* Ba2 Hf1 O1 S3 [Immm]: r²SCAN harmonic average of the effective mass of holes over crystal directions 0.665 m_0
* Cd2 Hg1 Mg1 Te4 [P3m1]: GGA-PBEsol harmonic average of the effective mass of holes over crystal directions 0.122 m_0, G$_{Hill}$ 12.90 GPa, Young's modulus (Voigt–Reuss–Hill average) 34.92 GPa, elastic constant C$_{11}$ 58.83 GPa, elastic constant C$_{12}$ 33.72 GPa
* As1 B5 P2 Sb2 [Imm2]: r²SCAN+SOC harmonic average of the effective mass of holes over crystal directions 0.234 m_0
* Ba5Se4Te [Immm]: GGA-PBEsol harmonic average of the effective mass of holes over crystal directions 0.476 m_0, G$_{Hill}$ 21.56 GPa, Young's modulus (Voigt–Reuss–Hill average) 54.41 GPa, Poisson's ratio ν$_{H}$ in the Hill approximation 0.262, longitudinal wave velocity of the polycrystalline aggregate 3.603 km s⁻¹